Simulation summary

At the r2SCAN level, V2RuB2 (Cmmm) shows an energy of formation of -0.72 eV per atom.